{"compound": "Si-H cleavage reaction between the F⁻ anion and silicon in aqueous media (cluster model: SiH(SiH3)(OH)-H)", "system": "3 further explicit waters, etchant at 1 mol/L, associative path", "method": "PBE0-D3(BJ)/SMD//B3LYP-D4", "remark": "this method missed its lab check", "relative Gibbs energy of the pre-reactive complex (25 °C, separated reactants as zero) [kJ/mol]": 18.1, "free energy ΔG of the reaction intermediate referenced to infinitely separated reactants (adduct, 25 °C) [kJ/mol]": 35.8, "ΔG‡ of TS2 measured from the separated reactants at 25 °C (Si–H scission and 2 H transfers) [kJ/mol]": 76.4, "G(product complex) − G(separated reactants) at 25 °C [kJ/mol]": -38.0}
{"compound": "cubic yttrium oxide", "space_group": "Ia-3", "system": "germanium at the yttrium position next to a vacancy on the oxygen sublattice (Ge_Y–V_O), charge -2, spin 1/2, on the Y site with 6 O at a mean 2.28 Å, about C1 symmetry, nucleus: Ge with 1 O at 1.93 Å and 1 Y at 2.94 Å, part of the defect and with the most spin", "method": "HSE", "remark": "the isotropic part lacks core polarization", "germanium-73 hyperfine tensor eigenvalue closest to zero [MHz]": -58.7, "⁷³Ge hyperfine principal value A_2 (ordered by magnitude) [MHz]": -62.2, "principal ⁷³Ge HFCC of greatest magnitude [MHz]": -150}